First-principles data

According to r2SCAN, orthorhombic YWB4 (Pbam, No. 55) (at a temperature of 600 K) has a third-order anharmonic force in classically sampled thermal configurations as a percent of the harmonic force of 16, a percentage contribution of four-phonon processes to the scattering of heat-carrying phonons of 3 and a tunnelling contribution as a percentage of thermal conductivity of 2.